attack of F⁻(aq) that cleaves the Y–O linkage in Y(OH)2(H2O)–OSi(OH)3 (a molecular model of yttrium silicate), extra explicit waters: 3, etchant: 1 M, path: new group binds to the metal first by ωB97M-V/SMD//B3LYP-D4 (remark: this method missed its lab check; the metal has fewer neighbors than in many solids, so may react far more easily than its film; the metal may hold too few waters; ωB97M-V's barriers on metals are below measured ones; forms with a further bridge, which can be much lower, were left out) -> Gibbs free energy barrier at 25 °C (largest rise from the reactants or any preceding minimum) 33.6 kJ mol⁻¹, base-10 logarithm of the per-bond Eyring rate in s⁻¹ at 25 °C and an etchant concentration of 1 mol L⁻¹ 6.9
low-cristobalite SiO2(101) carrying 4.9 single (Q³) SiOH groups per 100 Å², reaction O-WCl5* + H → O-WCl4* + HCl (ligand's removal by a hydrogen atom; following O-H* + WCl6 → O-WCl5* + HCl; the grafted W is bonded to one O of the surface), A_cell = 1.63 nm² by r2SCAN+rVV10 (remark: not checked against measurements) -> energy of the separated products relative to the separated reactants -1.95 eV
diamond (carbon), B at a substitutional site complexed with Ge at a substitutional site (BC–GeC), charge 0, spin 1/2, about C3v symmetry, nucleus: B with 3 C at 1.54 Å and 1 Ge at 1.86 Å, part of the defect and with the most spin by DD-PBE0 on HSE06 geometries -> isotropic ¹¹B hyperfine coupling constant 31.1 MHz, ¹¹B anisotropic hyperfine constant b (A∥ = a + 2b) 25.3 MHz, CQ(¹¹B) 2.10 MHz, N↑ − N↓ in the atom's Voronoi cell 0.284 electrons
amorphous In-Ga-Zn-O (In:Ga:Zn = 1:2:1), Ga atom (bonded to 4 O; 2.52 Å from the defect) at interstitial H (charge +1; as a hydroxyl; nearest metals Ga at 2.5 Å, Ga at 2.5 Å, Zn at 2.9 Å, In at 3.0 Å and In at 3.9 Å) by LAK on r2SCAN geometries (remark: such values missed their lab check; a learned potential made the glass) -> ⁷¹Ga quadrupole coupling constant (C_Q) 21.4 MHz
amorphous In-Zn oxide (In:Zn = 5:1), O atom (neighbours In at 2.15 Å (which has 5 O), In at 2.19 Å (5 O), In at 2.23 Å (5 O), In at 2.62 Å (5 O); 1.94 Å from the defect) at an O vacancy (charge 0; the missing O was bonded to 4 In; nearest metals In at 2.0 Å, In at 2.1 Å, In at 2.3 Å, In at 2.4 Å and In at 3.5 Å) by r2SCAN with a full core hole (remark: such values missed their lab check; a learned potential made the glass; it may ionize in a larger cell) -> defect-induced shift of the same atom's O K-edge onset -0.23 eV, O K-edge XAS centroid shift vs. the same atom in the defect-free structure -0.49 eV
V_As with 2 H added near the interface of Al2O3 on As-terminated In0.5Ga0.5As(001), distance from interface 1 1.1 Å, within In0.5Ga0.5As, upper (001) face ending in As and adjoining Al2O3 by r²SCAN (remark: one site in one model; a metastable level in HSE06; the passivant doesn't stay bonded at the defect; its depth differs with its charge; the same calculation in HSE06 missed its lab check) -> +3/+2 trap level above the In0.5Ga0.5As valence band edge 0.15 eV
beta-gallia, Zr substitutional on Ga complexed with the O self-interstitial (Zr_Ga–O_i), lowest formation energy configuration for each q by r²SCAN (remark: the pair may not be bound; the supercell may bias an open shell's anisotropy; not checked against measurements) -> P_min (q = +2, EF at VBM), lowest principal value of the elastic dipole tensor Pij (P > 0 for expansion) 13.8 eV, median eigenvalue of Pij for q = +2 and EF = Ev (positive = lattice expansion) 18.4 eV, P_max(q = +2, EF = E_VBM), largest eigenvalue of the elastic dipole tensor (positive = expansion) 22.3 eV
amorphous In-Ga oxide (In:Ga = 1:1), Ga atom (with a share of the trapped electrons; neighbours O at 1.85 and 1.88 Å; H at 1.60 Å; nearest metal In at 2.57 Å; 1.27 Å from the defect) at an O vacancy with one H 2.4 Å away (charge -1; as H on metal; the missing O was bonded to 1 In and 2 Ga; the metals nearest to the vacant site are Ga at 1.3 Å, In at 1.9 Å, Ga at 2.2 Å, Ga at 3.6 Å and In at 3.6 Å) by HSE06 on r2SCAN geometries (remark: such values missed their lab check; a learned potential made the glass; metals trap two of the electrons, and in HSE06 such forms are almost never as stable as charge +1; the sign means little, as η is near 1) -> ⁷¹Ga quadrupole coupling constant (C_Q) -15.6 MHz, quadrupole asymmetry parameter η 0.91